First-principles data

HSE06 on r2SCAN geometries run on InGaZnO4 (amorphous, quench rate = 3 K/ps), O atom (of a hydroxyl; neighbours Ga at 1.84 Å (which has 4 O), Ga at 1.99 Å (3 O); H at 1.017 Å; 1.02 Å from the defect) at interstitial H (charge -1; as a hydroxyl; nearest metals Ga at 2.4 Å, Ga at 2.4 Å, Zn at 2.5 Å, In at 3.1 Å and In at 3.2 Å) (remark: such values missed their lab check; a learned potential made the glass; metals trap two of the electrons, and in HSE06 such forms are almost never as stable as charge +1; includes a lasting rearrangement of the glass) finished: nuclear quadrupole coupling constant C_Q of ¹⁷O = 4.69 MHz, η (EFG) = 0.76